Calculated properties

r²SCAN+rVV10 predicts that polar orthorhombic Hf<sub>0.5</sub>Zr<sub>0.5</sub>O<sub>2</sub> whose cation sites are 12.5% Gd and 6.25% Ce, with 3.12% of the O sites vacant to compensate (no applied stress, random alloy modelled by one Hf<sub>13</sub>Zr<sub>13</sub>Gd<sub>4</sub>Ce<sub>2</sub>O<sub>62</sub> SQS, single-domain, axis convention: 1 the longest axis, 3 parallel to P on the fluorite-referenced branch) (remark: not checked against measurements; the polar phase is strongly distorted; a more distorted form of the stress-free polar phase is lower; functionals disagree widely) has a piezoelectric constant d33 of -6.4 pm/V and a piezoelectric constant d33,f of a clamped film (along c) of -2.95 pm/V.